First-principles data

LiCu₂SbS₄ [I4̄2m, tetragonal], with the lattice vectors of LiCu₂BiS₄ by DFT-r2SCAN → lowest zone-center optical phonon frequency (negative if imaginary) 78.25 cm⁻¹